Calculated properties

Compound  Case  Functional  Remark  XPS chemical shift ΔE_b of the O 1s level relative to its mean in the defect-free film [eV]
amorphous InGaZnO4 of low density (5.24 g/cm³)  O atom (neighbours Ga at 1.87 Å (which has 5 O), Zn at 1.96 Å (4 O), In at 2.10 Å (5 O)), defect-free, quenched sample 4  HSE06 ΔSCF on r2SCAN geometries  not checked against measurements; a learned potential made the glass  -0.49